{"compound": "a-InGaZnO₄ (6.9 OH/nm²)", "system": "N atom (in C4H13HfN2O; bonded to 2 C and Hf, and to Ga of the surface) of the adsorbed product of the step O-Hf(NMe2)3* + H2O → O-Hf(NMe2)2(OH)* + HNMe2 (earlier: Hf(NMe2)4 binds at O-H and loses NMe2 as HNMe2), surface coverage 0.86 nm⁻²", "method": "r2SCAN on r2SCAN+rVV10 geometries", "remark": "one small patch, and a learned potential made the glass; the surface is metastable, as it has a lower form; the product may have lower forms", "ground-state partial charge on N from Bader analysis [e]": -1.28, "Bader charge on N in the core-hole state, including the charge of the hole [e]": -1.21, "Bader electrons gained by the adsorbate upon core-hole creation (overestimates the charge transfer)": 0.26}
{"compound": "C-type yttrium oxide", "system": "N–Si complex (N_O–Si_Y), charge -2, on the Y site with 6 O at 2.25 to 2.33 Å, atom: N with 1 Si at 1.72 Å and 3 Y at 2.33 to 2.40 Å, part of the defect", "method": "r²SCAN", "ground-state q_Bader(N) [e]": -2.07}
{"compound": "β-silicon nitride", "system": "Hf–P complex (Hf_Si–P_Si), charge -1, atom: N with 1 P at 1.62 Å, 1 Si at 1.69 Å and 1 Hf at 2.04 Å, 1.6 Å from the defect", "method": "r²SCAN", "ground-state q_Bader(N) [e]": -2.11, "change in N Bader charge relative to the perfect crystal [e]": 0.20}
{"compound": "HfO₂(-111) (monoclinic, hydroxylated, 2.3 terminal OH nm⁻² + 2.3 bridging OH nm⁻²)", "system": "N atom (in C8H19N2OW; bonded to C and W, and to Hf of the surface) of the adsorbed product of the step O-W(NtBu)2(NMe2)* + H2O → O-W(NtBu)2(OH)* + HNMe2 (earlier: W(NtBu)2(NMe2)2 binds at O-H and loses NMe2 as HNMe2), surface coverage 0.76 nm⁻²", "method": "r2SCAN on r2SCAN+rVV10 geometries", "remark": "the product may have lower forms", "ground-state partial charge on N from Bader analysis [e]": -1.29, "Bader charge on N in the core-hole state, including the charge of the hole [e]": -1.18, "Bader electrons gained by the adsorbate upon core-hole creation (overestimates the charge transfer)": 0.30}
{"compound": "aluminum nitride", "system": "Si–Zn complex (Si_Al–Zn_Al), charge 0, atom: N with 1 Si at 1.73 Å, 2 Al at 1.89 to 1.90 Å and 1 Zn at 2.08 Å, 1.7 Å from the defect", "method": "r²SCAN", "ground-state q_Bader(N) [e]": -2.27, "change in N Bader charge relative to the perfect crystal [e]": 0.14}
{"compound": "h-boron nitride", "space_group": "P6₃/mmc", "system": "Mg–N complex (Mg_B–N_B), at the measured lattice, charge -1, atom: N with 3 N at 1.39 to 1.52 Å, part of the defect", "method": "r²SCAN", "ground-state q_Bader(N) [e]": -0.01, "change in N Bader charge relative to the perfect crystal [e]": 2.21}
{"compound": "4H-SiC", "space_group": "P63mc", "system": "Mg on Si's site next to N on C's site, 4H polytype, charge -1, on the Si site with 4 C at 1.88 to 1.89 Å and the C site with 4 Si at 1.88 to 1.90 Å, atom: N with 3 Si at 1.82 Å and 1 Mg at 2.09 Å, part of the defect", "method": "r²SCAN", "ground-state q_Bader(N) [e]": -2.32}
{"compound": "pristine anatase TiO₂(101)", "system": "N atom (bonded to N, and to Ti of the surface) of intact adsorbed N2O, surface coverage 0.86 nm⁻²", "method": "r2SCAN on r2SCAN+rVV10 geometries", "remark": "less sure, as electrons probably drifted into a level that the hole pulls down", "Bader charge on N in the core-hole state, including the charge of the hole [e]": -0.25, "Bader electrons gained by the adsorbate upon core-hole creation (overestimates the charge transfer)": 0.23}
{"compound": "bare GaN(10-10)", "system": "surface N atom (bonded to 3 Ga, and to Ti of the adsorbate; 0.1 Å above the adsorbate-free surface's top heavy atom) beside intact adsorbed Ti(NMe2)4, coverage 1.01 per nm²", "method": "r2SCAN on r2SCAN+rVV10 geometries", "remark": "partly dissociated, with a bond stretched by over 18%", "ground-state partial charge on N from Bader analysis [e]": -1.61, "Bader charge on N in the core-hole state, including the charge of the hole [e]": -1.36}
{"compound": "Ir(111) (clean surface)", "system": "N atom (in C2H6N; bonded to 2 C, and to 2 Ir of the surface) of the adsorbed product of the step Ti(NMe2)4 → Ti(NMe2)3* + NMe2*, surface coverage 0.98 nm⁻²", "method": "r2SCAN on r2SCAN+rVV10 geometries", "remark": "the product may have lower forms", "ground-state partial charge on N from Bader analysis [e]": -1.01, "Bader charge on N in the core-hole state, including the charge of the hole [e]": -1.10, "Bader electrons gained by the adsorbate upon core-hole creation (overestimates the charge transfer)": 0.78}
{"compound": "bare Cu2O(111)", "system": "N atom (bonded to 2 C, and to Cu of the surface) of intact adsorbed pyridine, coverage 0.81 per nm²", "method": "r2SCAN on r2SCAN+rVV10 geometries", "remark": "another termination may be more stable; the surface is metastable, as it has a lower form; includes a rearrangement of the slab; less sure, as electrons probably drifted into a level that the hole pulls down", "Bader charge on N in the core-hole state, including the charge of the hole [e]": -1.20, "Bader electrons gained by the adsorbate upon core-hole creation (overestimates the charge transfer)": 0.38}
{"compound": "p(2×1)-O/Mo(110) (0.5 ML, threefold hollow)", "system": "N atom (in C8H21N2Si; bonded to 2 C and Si; one of 2 alike) of reacted SiH2(NEt2)2 (split into C8H21N2Si (on O) and H (on Mo)), surface coverage 0.55 nm⁻²", "method": "r2SCAN on r2SCAN+rVV10 geometries", "remark": "other products may be lower", "ground-state partial charge on N from Bader analysis [e]": -1.57, "Bader charge on N in the core-hole state, including the charge of the hole [e]": -1.34, "Bader electrons gained by the adsorbate upon core-hole creation (overestimates the charge transfer)": 0.25, "peak-to-peak variation of the initial-state nitrogen 1s shift among like atoms [eV]": 0.13}
{"compound": "bare Si(100), with buckled dimers (p(2×2))", "system": "N atom (bonded to 2 C and Ta) of intact adsorbed Ta(NtBu)(NEt2)3, coverage 0.42 per nm²", "method": "r2SCAN on r2SCAN+rVV10 geometries", "remark": "at best metastable, as a reacted form is lower", "ground-state partial charge on N from Bader analysis [e]": -1.20, "Bader charge on N in the core-hole state, including the charge of the hole [e]": -1.16, "Bader electrons gained by the adsorbate upon core-hole creation (overestimates the charge transfer)": 0.35}
{"compound": "bare TiN(100)", "system": "N atom (in C3H10NSi; bonded to H and Si, and to Ti of the surface) of the adsorbed product of the step SiMe3(NHSiMe3) → SiMe3* + NHSiMe3*, coverage 0.86 per nm²", "method": "r2SCAN on r2SCAN+rVV10 geometries", "remark": "the program warned about the relaxation's electronic state; the product may have lower forms; the hole is probably overscreened in this small cell", "Bader charge on N in the core-hole state, including the charge of the hole [e]": -1.45, "Bader electrons gained by the adsorbate upon core-hole creation (overestimates the charge transfer)": 0.48}
{"compound": "α-cristobalite SiO₂ (101) with silanol number α_OH = 4.9 nm⁻² (single silanols)", "system": "N atom (in C2H7NSSb; bonded to 2 C and Sb; accepting an H bond from O) of the adsorbed product of the step O-Sb(NMe2)2* + H2S → O-Sb(NMe2)(SH)* + HNMe2 (earlier: Sb(NMe2)3 binds at O-H and loses NMe2 as HNMe2), surface coverage 0.61 nm⁻²", "method": "r2SCAN on r2SCAN+rVV10 geometries", "remark": "the product may have lower forms; less sure, as electrons probably drifted into a level that the hole pulls down", "Bader charge on N in the core-hole state, including the charge of the hole [e]": -1.18, "Bader electrons gained by the adsorbate upon core-hole creation (overestimates the charge transfer)": 0.14}
{"compound": "pristine In₀.₅Ga₀.₅As(110)", "system": "N atom (bonded to 2 H and N, and to Ga of the surface) of intact adsorbed N2H4, surface coverage 0.69 nm⁻²", "method": "r2SCAN on r2SCAN+rVV10 geometries", "remark": "the alloy is an ordered stand-in", "ground-state partial charge on N from Bader analysis [e]": -0.89, "Bader charge on N in the core-hole state, including the charge of the hole [e]": -1.01, "Bader electrons gained by the adsorbate upon core-hole creation (overestimates the charge transfer)": 0.33}
{"compound": "clean (100) facet of the cubic polymorph of TaN (distorted structure)", "system": "surface N atom (bonded to 5 Ta, and to Hf of the adsorbate; 0.5 Å below the adsorbate-free surface's top heavy atom) beside intact adsorbed HfI4, surface coverage 0.65 nm⁻²", "method": "r2SCAN on r2SCAN+rVV10 geometries", "remark": "the thin slab distorts; the surface is metastable, as it has a lower form", "ground-state partial charge on N from Bader analysis [e]": -1.84, "Bader charge on N in the core-hole state, including the charge of the hole [e]": -1.50}
{"compound": "hydroxylated (0001) surface of α-Al₂O₃ with a bridging OH density of 15.3 nm⁻²", "system": "N atom (in C7H11NZr; bonded to 2 C and Zr; accepting an H bond from O) of the adsorbed product of the step O-H* + O-Zr(C5H5)(NMe2)2* → (O)2Zr(C5H5)(NMe2)* + HNMe2 (earlier: ZrCp(NMe2)3 binds at O-H and loses NMe2 as HNMe2), surface coverage 0.73 nm⁻²", "method": "r2SCAN on r2SCAN+rVV10 geometries", "remark": "the product may have lower forms", "ground-state partial charge on N from Bader analysis [e]": -1.30, "Bader charge on N in the core-hole state, including the charge of the hole [e]": -1.22, "Bader electrons gained by the adsorbate upon core-hole creation (overestimates the charge transfer)": 0.21}
{"compound": "zinc selenide", "system": "In–N complex (In_Zn–N_Se), charge 0, atom: N with 3 Zn at 1.99 Å and 1 In at 2.12 Å, part of the defect", "method": "r²SCAN", "ground-state q_Bader(N) [e]": -1.43}
{"compound": "bare (010) surface of NiSi (space group Pnma, b < a and b < c)", "system": "N atom (bonded to H, C and Si, and to Si of the surface) of intact adsorbed SiH2(NHtBu)2, surface coverage 0.44 nm⁻²", "method": "r2SCAN on r2SCAN+rVV10 geometries", "remark": "the thin slab distorts; the surface is metastable, as it has a lower form", "ground-state partial charge on N from Bader analysis [e]": -1.65, "Bader charge on N in the core-hole state, including the charge of the hole [e]": -1.47, "Bader electrons gained by the adsorbate upon core-hole creation (overestimates the charge transfer)": 0.53}
{"compound": "a-Ta₂O₅ (4.7 OH/nm²)", "system": "N atom (in C4H12N2Ti; bonded to 2 C and Ti; one of 2 alike) of the adsorbed product of the step O-H* + O-Ti(NMe2)3* → (O)2Ti(NMe2)2* + HNMe2 (earlier: Ti(NMe2)4 binds at O-H and loses NMe2 as HNMe2), surface coverage 0.79 nm⁻²", "method": "r2SCAN on r2SCAN+rVV10 geometries", "remark": "one small patch, and a learned potential made the glass; the surface is metastable, as it has a lower form; the product may have lower forms", "ground-state partial charge on N from Bader analysis [e]": -1.24, "Bader charge on N in the core-hole state, including the charge of the hole [e]": -1.19, "Bader electrons gained by the adsorbate upon core-hole creation (overestimates the charge transfer)": 0.23, "peak-to-peak variation of the initial-state nitrogen 1s shift among like atoms [eV]": 0.16}
{"compound": "an extra N atom in amorphous Al60Ti40", "system": "in one cell, at the highest saddle of the easiest endless path, with nearby atoms Al 1.90, Al 1.95, Ti 1.95, Ti 2.18 Å away", "method": "r²SCAN", "remark": "a learned potential made the glass", "N Bader charge [e]": -2.07, "approximate partial molar volume of nitrogen (per atom) [Å3]": 4.3, "change in total magnetic moment of the supercell when N is added [μ_B]": -1.49, "displacement of the most displaced host atom (Al) [Å]": 0.62}
{"compound": "pristine InAs(110)", "system": "N atom (in C6H14N; bonded to 2 C, and to In of the surface) of the adsorbed product of the step SiH3(NiPr2) → SiH3* + NiPr2*, surface coverage 0.64 nm⁻²", "method": "r2SCAN on r2SCAN+rVV10 geometries", "remark": "the product may have lower forms", "ground-state partial charge on N from Bader analysis [e]": -1.24, "Bader charge on N in the core-hole state, including the charge of the hole [e]": -1.18, "Bader electrons gained by the adsorbate upon core-hole creation (overestimates the charge transfer)": 0.34}